Simulation summary

compound & space group & case & method & remark & result \\
\hline
reaction Ru(Cp)* + O* → Ru* + cyclo[CH(O)CHCHCHCH]* on Ru(0001) & - & - & optB88-vdW//rev-vdW-DF2 & the same calculation in rev-vdW-DF2 missed its lab check; the saddle is only one stage's, and another may be higher; DFT didn't follow the whole path & activation energy E_a (reference: reactants adsorbed separately) 2.49 eV \\
Al2Pt & Fm-3m, no. 225 & Al_i & r2SCAN + transition-state theory with r2SCAN vibrations & this method missed its lab check on diffusion in compounds & log10(D_defect / cm² s⁻¹) at 300 °C -13.4 \\